Formula, Symmetry, Case, Theory, Remark, Result
CrSe2, -, "sheet, two layers, parallel, Se over a deeper Se", rVV10, -, unit cell dimension a 3.507 Å; average nearest-neighbor distance 2.511 Å; distance between the outermost atomic planes 8.835 Å; interlayer separation d (center to center) 5.855 Å
YbTlSSe, R3m, -, PBEsol+D3(BJ), doubtful, density of states within about 0.4 eV of the Fermi energy 0.556 states/eV per atom